Calculated properties

wurtzite AlN in P63mc, Ti on Al's site next to Zr on Al's site, charge 0, spin 1, about Cs symmetry, nucleus: Al with 4 N at 1.86 to 1.89 Å, 5.46 Å from the atom with the most spin, mean of 2 alike by r2SCAN on HSE06 geometries (remark: the ground state is unsure; the isotropic part lacks core polarization) -> isotropic component of the aluminum-27 hyperfine interaction 6.38 MHz, ²⁷Al dipolar hyperfine coupling b (A∥ = a_iso + 2b) 0.49 MHz
α-aluminium oxide, defect pair of a Hf dopant on an Al site and the O vacancy, charge -2, spin 1/2, about C1 symmetry, nucleus: Al with 3 O at 1.78 to 1.88 Å, 2.57 Å from the atom with the most spin by r2SCAN on HSE06 geometries (remark: the isotropic part lacks core polarization) -> isotropic component of the aluminum-27 hyperfine interaction 101 MHz, ²⁷Al dipolar hyperfine coupling b (A∥ = a_iso + 2b) 5.76 MHz